Calculated properties

We ran r2SCAN on ScMgPdPt (space group F-43m, no. 216) and found that its reflectivity at 450 nm is 35 %, its reflectivity at 550 nm is 57 %, its reflectivity at 633 nm is 68 % and its reflectivity at 650 nm is 69 %.